Simulation summary

compound  space group  system  method  remark  result
Au3Pd4Sc  No. 139  -  r2SCAN  -  enthalpy of formation -0.52 eV atom⁻¹
AgBaF5  No. 2  (001) facet, d_slab = 7.6 Å  PBEsol  -  surface energy per unit area 0.16 J/m²
Sc2Pt2In  P4/mbm  -  PET-OMat-S (machine-learned potential)  without LO-TO splitting  top zone-centre optical mode 264 cm^-1
cristobalite-type NOP  No. 24  neutral phosphorus vacancy, 48-atom supercell  DD-RSH-CAM  doubtful  theoretical largest eigenvalue gap in the neighborhood of the Fermi level 2.931 eV